Calculated properties

When the Zr<sub>5</sub>Sn<sub>3</sub> (0001) surface (P6<sub>3</sub>/mcm) is calculated with DFT-r2SCAN, the work function Φ is 3.26 eV.

We ran DFT-r2SCAN on the CaPt<sub>4</sub>Ge<sub>2</sub> (201) surface (P4<sub>2</sub>/mnm) and found that its work function Φ is 4.35 eV.

When the Sc<sub>3</sub>Ni<sub>3</sub>Al (021) surface (Cmcm) (NM calculation) is calculated with DFT-r2SCAN, the work function Φ is 3.20 eV.

We ran DFT-r2SCAN on the NiAs-type iron monoantimonide (11-22) surface and found that its work function Φ is 4.54 eV.

When the CuHgTe<sub>2</sub> (103) surface (I-42d) is calculated with r²SCAN+rVV10, the work function Φ is 5.17 eV.

We ran DFT-r2SCAN on the (101) surface of D022 TaAl3 (I4/mmm) and found that its work function Φ is 4.39 eV. When TaAl3 (phase not stated) is measured, the work function is 3 eV (1500 K, approximate).

We ran DFT-r2SCAN on the (211) surface of ZrCd7 (Fm-3m) and found that its work function Φ is 3.83 eV.

When the ordered Zr<sub>0.25</sub>Ti<sub>0.75</sub> (21-30) surface (P6<sub>3</sub>/mmc) is calculated with DFT-r2SCAN, the work function Φ is 3.42 eV.